{"compound": "Mn₈NbZr₃", "space_group": "Cm, No. 8", "method": "r2SCAN", "ρλ product along the least favorable axis [×10⁻¹⁶ Ω m²]": 28.1, "degree of spin polarization of the current [%]": 11}